Calculated properties

Q: What does PET-OMAD-S (machine-learned potential) give for Ba1 Ca2 S3 (Immm)?
A: The shear modulus (Hill average) is 24.51 GPa, the Young's modulus (Hill average) is 62.54 GPa, the Poisson's ratio (Hill average) is 0.276, the longitudinal speed of sound in a polycrystal is 4.918 km/s, the transverse speed of sound in a polycrystal is 2.738 km/s and the elastic Debye temperature is 304.3 K.

Q: What does SOGGA give for Mo1 Se3 (P21/c)?
A: The density of states within about 0.4 eV of the Fermi level is 0.437 states/eV per atom.

Task: estimate the PET-OMAD-S (machine-learned potential) result for In2Ga2BAs5 (I-4m2) (+4.5% uniaxial strain along [110]).
Answer: energy relative to the unstrained cell 9.039 meV/atom and uniaxial stress, positive in tension 2.964 GPa

Task: estimate the PBEsol result for CsRhS2 (R-3m).
Answer: lowest optical phonon at the zone centre (negative if imaginary) 69.07 cm⁻¹

Q: What does r²SCAN give for Ag1 Al6 Ba1 (P4/mmm)?
A: The formation energy is -0.19 eV/atom.

Task: estimate the MGGAC result for Bi1 Nb1 Ti1 V1 (I4/mmm) (+0.5% biaxial strain in the (100) plane).
Answer: density of states within about 0.2 eV of the Fermi level 0.705 states/eV per atom

Q: What does HSE06 give for Sr3CaAu2Sb2 (P-4m2)?
A: The volume is 29.8 Å³/atom.

Q: What does MACE-MPA-0 (machine-learned potential) give for Cs1 K1 Se1 (P42/mmc) (on the lattice of CsKS)?
A: The lowest optical phonon at the zone centre (negative if imaginary) is 28.40 cm⁻¹.